Simulation summary

When S at the Br position (S_Br) (site 2 of 2) in Cs4HClBr2 (P2/m) (site fraction 1/8) is calculated with DD-r²SCANH, the computed HOMO-LUMO gap is 3.409 eV, the total spin magnetic moment of the cell is 1 Bohr magnetons and the largest local spin magnetic moment μ_spin is 0.911 Bohr magnetons. We ran N12 on Sr2ZnPBi (P21/m) (remark: doubtful: the gap is so narrow that the bands may be crossed or inverted) and found that its computed bandgap energy is 0.1 eV. We ran rVV10 on a sheet of HgNO3I (Pnma) (1 layer) and found that its electron affinity (EA) is 4.3 eV. We ran BEEF-vdW on La4SOSe4 (Amm2) (remark: doubtful: it includes the strain energy of another functional's geometry) and found that its ΔH_f is -2.3 eV/atom. We ran MS-B86bl on ZrTeSe4 (C2/m) and found that its computed largest gap near E_F is 0.665 eV and its computed HOMO-LUMO gap is 0.665 eV. When Ir on a lattice site (Ir_Si) (site 3 of 3) in open-framework Si (Si24) (site fraction 1/60) is calculated with r2SCAN, the total spin magnetic moment of the cell is 1 Bohr magnetons and the largest local spin magnetic moment μ_spin is 0.127 Bohr magnetons. We ran PBEsol on a neutral vacancy on the Cu sublattice (V_Cu) (7-fold site) in ScCu9Al2 (C2/m) (cell size N_atoms = 36) (remark: doubtful: a label or description may not fit the structure that was computed) and found that its near-Fermi-level density of states (DOS, window half-width ≈ 0.4 eV) is 0.443 states/eV per atom. When Na at the Zr position (Na_Zr) (site 1 of 3) in HfZr3Sn2N2 (P3m1) (site fraction 1/12) is calculated with r2SCAN, the cell parameter a is 3.301 Å, the c lattice constant is 14.61 Å, the average of the 3 shortest interatomic distances from the doping site is 2.369 Å and the ΔV_atom/V_atom is 0.350 %. We ran AM05 on a neutral vacancy on the K sublattice (V_K) (14-fold site) in K2Li2SSe (P4mm) (24-atom supercell, referenced to the pure elements) (remark: doubtful: it includes the strain energy of another functional's geometry) and found that its E_f is 2.8 eV. When In6As5P (P31m) is calculated with PET-OMat-S+D3(BJ) (machine-learned potential), the ΔH_f is -0.2 eV/atom. We ran HSE06 on the (100) facet of Cu2GeSe2Te (Imm2) (8.1 Å thick) (remark: doubtful: this k-mesh is coarse for a metal) and found that its valence band maximum below the vacuum level is 5.4 eV. We ran DD-r²SCANH on Ru at the Ge position (Ru_Ge) in Bi2Ge3O9 (P63/m) (site fraction 1/6) and found that its computed largest gap near E_F is 3.918 eV and its computed HOMO-LUMO gap is 3.918 eV. We ran r2SCAN on Re at the Sb position (Re_Sb) in rhombohedral Sb2Te3 (R-3m) (site fraction 1/14) and found that its computed HOMO-LUMO gap is 0.000 eV. When neutral antisite Ag on the Al sublattice (Ag_Al) (site 3 of 4) in AgAl7 (P4/mmm) (Al-rich limit, 32-atom supercell) is calculated with r2SCAN (remark: doubtful), the E_f is 0.1 eV. When LiBa3SrB3N6 (R-3m) is calculated with HSE06, the volumetric mass density is 4.469 g/cc, the average nearest-neighbor distance is 1.845 Å, the cell parameter a is 11.08 Å, the c lattice constant is 6.532 Å, the mean interatomic distance between strontium and its 6 nearest neighbouring atoms is 2.693 Å and the mean interatomic distance between barium and its 6 nearest neighbouring atoms is 2.837 Å. We ran PET-MAD-S 1.6 (machine-learned potential) on Na10LiCuAs4 (P2/m) and found that its polycrystalline transverse sound velocity is 1.836 km/s and its Debye temperature Θ_D from the average sound velocity is 215.9 K. When Sb at the S position (Sb_S) (4-fold site) in Ba2Cu3VS6 (C2/c) (site fraction 1/12) is calculated with PBEsol, the energy of substitution is 2.3 eV. When the (100) surface of In2AlNP2 (Imm2) (9.4 Å film) is calculated with r2SCAN, the surface energy per unit area is 0.6 J/m2. When Ag at the Ge position (Ag_Ge) in α-cristobalite GeO2 (P41212) (site fraction 1/8) is calculated with PBEsol, the energy of substitution is 7.5 eV. When the (100) facet of VPtGa (I4mm) (9.7 Å thick) is calculated with LDA, the WF is 4.6 eV. We ran PBEsol on Sc6O5 (C2/m) and found that its volume per atom is 12 Å³ per atom. When stannite Cu2HgGeS4 (I-42m) is calculated with SCAN, the computed bandgap energy is 0.2 eV. Experiment gives Cu2HgGeS4 (high-temperature orthorhombic, Pmn21) a band gap of 1.6 eV. We ran r2SCAN on Sr at the Rb position (Sr_Rb) (7-fold site) in Rb2LiAsO4 (P21) (site fraction 1/8) (remark: doubtful: two programs disagree under PBEsol) and found that its energy of substitution is -0.1 eV. When BaSrAu4 (Immm) is calculated with r2SCAN, the computed bandgap energy is 0.0 eV. We ran MACE-MPA-0 (machine-learned potential) on neutral antisite Nb on the Mo sublattice (Nb_Mo) in NbWMoS6 (P3m1) (36-atom supercell, referenced to the pure elements) (remark: doubtful: it includes the strain energy of another functional's geometry) and found that its E_f is -0.4 eV. When the (101) facet of K2RuCl4Br2 (I4/mmm) (11.4 Å thick) is calculated with vdW-DF-C09 (remark: doubtful: it includes the strain energy of another functional's geometry), the surface energy per unit area is 0.2 J/m2. When the (100) facet of SnHg3S4 (I-42m) (15.0 Å thick) is calculated with HSE06, the computed lowest direct band-gap energy E_dir is 1.043 eV. We ran PBEsol on a neutral Sn vacancy (site 2 of 2) in MoPd12Sn3 (P4/mmm) (32-atom cell, from the pure elements) and found that its E_f is 3.0 eV. When a neutral Al vacancy (next to 3 As and 1 P) in In2Al3PAs4 (R3m) (40-atom cell) is calculated with AM05 (remark: doubtful), the total spin magnetic moment of the cell is 1.066 Bohr magnetons. When a neutral Co-on-Si antisite in Fe2Co5Si (Pbam) (32-atom cell) is calculated with PBEsol, the near-Fermi-level density of states (DOS, window half-width ≈ 0.4 eV) is 0.934 states/eV per atom, the near-E_F spin polarization is -21.85 %, the total spin magnetic moment of the cell is 46.64 Bohr magnetons and the largest local spin magnetic moment μ_spin is 2.584 Bohr magnetons. We ran PET-OMAD-S (machine-learned potential) on Be2Mg4TeSe2S3 (Cm) and found that its bulk elastic modulus is 55 GPa. We ran LDA on InAl3As4 (Pmm2) and found that its computed largest gap near E_F is 1.074 eV and its computed HOMO-LUMO gap is 1.074 eV.